Calculated properties

According to r2SCAN+D3(BJ), Ag2HgGeS3Te (010) (Cm, no. 8) (12.0-Å-thick slab) has a CBM depth below vacuum of 4.73 eV.

At the DFT (r2SCAN) level, Sc replacing Y (Sc_Y) in YGaAl6N8 (P-42m, no. 111) (1/4 substitution) shows a length of lattice vector a of 4.490 Å, a c-axis lattice parameter of 8.962 Å, an avg. dopant–NN distance (4 neighbors) of 2.057 Å and a lattice volume change on a per-atom basis of -0.826 %.

According to DFT-PBEsol, Ti3Co2 (110) (P4/mmm, no. 123) (4.2-Å-thick slab) has a surface energy γ of 1.94 J/m².

At the DFT-PBEsol level, a neutral Sn vacancy (V_Sn) in Pb3SnS4 (P2_1/m, no. 11) (relative to the pure elements, supercell of 32 atoms) shows a formation energy E_f of 1.66 eV.

According to DFT (r2SCAN), a neutral S antisite on the Se site (S_Se) (site 2 of 2) in Cd5S2Se3 (C2, no. 5) (relative to the pure elements, supercell of 40 atoms) has a formation energy E_f of -0.10 eV.

According to DFT (r2SCAN), a neutral O interstitial in Pt2AgSn4 (R-3m) (28-atom cell, from the pure elements) (remark: doubtful: it includes the strain energy of another functional's geometry) has a formation energy E_f of -1.29 eV.

At the HSE12s level, TaRhNiCu (100) (I-4m2, no. 119) (7.6-Å-thick slab) shows a theoretical energy gap of 0.00 eV.

According to DFT (r2SCAN), the (11-20) surface of 3R-CaGe2 (R-3m) (5.9 Å film) has an electronic density of states near the Fermi level (within about 0.2 eV) of 0.783 states/eV per atom.

According to DFT (LDA), a sheet of SnInSbTe4 (R3m, no. 160) (1 layer thick) (remark: doubtful) has a CBM depth below vacuum of 5.07 eV.

According to DFT (r2SCAN), S replacing O (S_O) in BaLaO (P4/nmm, no. 129) (1/8 substitution) has an electronic density of states near the Fermi level (within about 0.4 eV) of 1.140 states/eV per atom.

According to DFT-PBEsol, K3MoSe4 (I-43m, no. 217) has a net spin moment of 0.11 μB/atom.

At the DFT-PBEsol level, La4N2O3 (C2/m, no. 12) (remark: without LO-TO splitting) shows a highest optical phonon frequency at Γ of 569 cm^-1.